Calculated properties

CCSD(T) with measured sublimation enthalpies predicts that the reaction Cu(P(CH3)3)(acac)(g) + 11/2 O3(g) → Cu(s) + CH3C(O)CHO(g) + P(CH3)3(g) + 2 CO2(g) + 11/2 O2(g) + 3/2 H2O(g) (acac: acetylacetonate) has a heat of reaction at 298 K (ΔH) of -19.26 eV. ωB97M(2) with measured sublimation enthalpies gives the reaction Ni(tmeda)Cl2(g) + SiH(CH3)3(g) → Ni(s) + SiCl2(g) + 7/2 C2H2(g) + 2 HCN(g) + 17/2 H2(g) (tmeda: tetramethylethylenediamine) (remark: the same calculation in ωB97M-V missed its lab check) a heat of reaction at 298 K (ΔH) of 15.01 eV.